DFT results

compound; space group; method; result
CsTl₂SF; P2₁/m; r2SCAN+rVV10; "nearest neighbours (Tl–F) 2.34 Å; nearest neighbours (Cs–F) 2.82 Å; nearest neighbours (Tl–S) 2.87 Å"
TaCr₄Al; F4̄3m; r2SCAN meta-GGA; "nearest neighbours (Cr–Cr) 2.38 Å; nearest neighbours (Cr–Al) 2.81 Å; nearest neighbours (Ta–Cr) 2.82 Å"
C₈H₁₂ClCu; P1̄; r2SCAN+rVV10; "nearest neighbours (C–H) 1.09 Å; nearest neighbours (C–C) 1.25 Å; nearest neighbours (Cu–C) 1.93 Å; nearest neighbours (Cu–Cl) 2.26 Å"
SrSbO₂Cl; Cmcm; r2SCAN meta-GGA; "nearest neighbours (Sb–O) 2.08 Å; nearest neighbours (Sr–O) 2.55 Å; nearest neighbours (Sr–Cl) 3.11 Å"
α-Cs₃Sb₂Cl₉; P3̄m1; r2SCAN+rVV10; "nearest neighbours (Sb–Cl) 2.51 Å; nearest neighbours (Cs–Cl) 3.70 Å"
Fe₃Co; Imma; r2SCAN meta-GGA; "nearest neighbours (Co–Co) 2.43 Å; nearest neighbours (Fe–Co) 2.45 Å; nearest neighbours (Fe–Fe) 2.46 Å"
FeCo₂Ir; P4/mmm; r2SCAN meta-GGA; "nearest neighbours (Co–Co) 2.57 Å; nearest neighbours (Fe–Ir) 2.57 Å"
CaPbZn2F8; I-4; r2SCAN meta-GGA; "nearest neighbours (Zn–F) 1.92 Å; nearest neighbours (Ca–F) 2.35 Å; nearest neighbours (Pb–F) 2.49 Å"
Y₆CO₂N₂; C2/m; r2SCAN meta-GGA; "nearest neighbours (Y–O) 2.38 Å; nearest neighbours (Y–C) 2.39 Å; nearest neighbours (Y–N) 2.41 Å"
Sr3Ag2Sc2O5S2; I4/mmm; r2SCAN meta-GGA; "nearest neighbours (Sc–O) 1.97 Å; nearest neighbours (Sr–O) 2.54 Å; nearest neighbours (Ag–S) 2.68 Å"
Li₂B₁₂H₁₂; P2₁/c; r2SCAN meta-GGA; "nearest neighbours (B–H) 1.19 Å; nearest neighbours (Li–H) 2.01 Å"
Er2Fe3Si5; P4/mnc; r2SCAN meta-GGA; "nearest neighbours (Fe–Si) 2.30 Å; nearest neighbours (Er–Si) 2.73 Å"
Nb₂V₃B₆; Cmmm; r2SCAN meta-GGA; "nearest neighbours (B–B) 1.71 Å; nearest neighbours (V–B) 2.29 Å; nearest neighbours (Nb–B) 2.33 Å"
RhIr(BO₃)₂; R3̄; r2SCAN meta-GGA; "nearest neighbours (B–O) 1.37 Å; nearest neighbours (Ir–O) 2.05 Å; nearest neighbours (Rh–O) 2.05 Å"
Nb₅CrMn₄; P4/mmm; r2SCAN meta-GGA; "nearest neighbours (Nb–Mn) 2.64 Å; nearest neighbours (Nb–Cr) 2.67 Å"
Zr₂ZnC; R3̄m; r2SCAN meta-GGA; "nearest neighbours (Zr–C) 2.31 Å; nearest neighbours (Zr–Zn) 2.93 Å"
Sc₃Zr₃FeSb₂; P6̄2m; r2SCAN meta-GGA; "nearest neighbours (Zr–Fe) 2.65 Å; nearest neighbours (Zr–Sb) 3.03 Å; nearest neighbours (Sc–Sb) 3.05 Å"
Y₃TaPt₁₂; P4/mmm; r2SCAN meta-GGA; "nearest neighbours (Pt–Pt) 2.76 Å; nearest neighbours (Ta–Pt) 2.76 Å; nearest neighbours (Y–Pt) 2.86 Å"
PaNp₅S₆; C2/m; r2SCAN meta-GGA; "nearest neighbours (Pa–S) 2.79 Å; nearest neighbours (Np–S) 2.81 Å"
K₂CeUN₄; P2/m; r2SCAN meta-GGA; "nearest neighbours (U–N) 2.11 Å; nearest neighbours (Ce–N) 2.36 Å; nearest neighbours (K–N) 2.88 Å"
Na₂U₂VS₆; C2/m; r2SCAN meta-GGA; "nearest neighbours (V–S) 2.54 Å; nearest neighbours (U–S) 2.70 Å; nearest neighbours (Na–S) 2.88 Å"
Rb₂AgRhF₆; Fm3̄m; r2SCAN meta-GGA; "nearest neighbours (Rh–F) 1.99 Å; nearest neighbours (Ag–F) 2.35 Å; nearest neighbours (Rb–F) 3.07 Å"
FeIn₂TiO₆; P1; r2SCAN+U; "nearest neighbours (Ti–O) 1.90 Å; nearest neighbours (Fe–O) 2.00 Å; nearest neighbours (In–O) 2.10 Å"
SrLa₄Pd₄; I4/m; r2SCAN meta-GGA; "nearest neighbours (La–Pd) 2.94 Å; nearest neighbours (Sr–Pd) 3.19 Å"